Simulation summary

BaPd2Sn (C2/m) was studied in MS1, where its calculated band gap equals 0.0 eV.

MnCo2Al (Fm-3m) (+1.6% biaxial strain in the (001) plane) was studied in HSE12s, where its calculated band gap equals 0.0 eV.

VFeSb (P63/mmc) was studied in HSE12, where its calculated band gap equals 0.0 eV.

Within B3PW91, GaAl2As3 (Imm2) is found to have a calculated band gap of 2.5 eV.